Within r2SCAN+rVV10//rev-vdW-DF2, the reaction cyclo[CCH(O)CH2CH2CCHCH2CH2]* + O* → cyclo[CCH(O)CH2CH2CCHCH2CH]* + OH* on Ir(111) (remark: not checked against measurements) is found to have a reaction energy relative to isolated adsorbed species, without coadsorbate interactions of -0.36 eV.

the CH2C(CH2)O* + O* → CH2C(CH)O* + OH* step on the (111) surface of Cu was studied in rev-vdW-DF2, where its stretched C-H bond length in the TS geometry (bond breaking) equals 1.53 Å, its forming H-O bond distance at the TS equals 1.19 Å, its modulus of the imaginary harmonic frequency of the transition structure on a rigid slab equals 1348 cm-1, its net Bader charge on the adsorbate in the activated complex equals -1.64 e and its zero-point energy correction to the forward activation energy equals -0.17 eV.